DFT results

DFT-r2SCAN run on Si: silicon with 1 B and 1 H added, and 3 Si removed, structure 3a16ed finished: E_rel (start = 0) = -1.85 eV
PBEsol run on HfO2: monoclinic HfO2 with 2 Al and 2 H added, and 2 Hf and 1 O removed, in charge state +2, structure b5475f finished: E_rel (start = 0) = -0.19 eV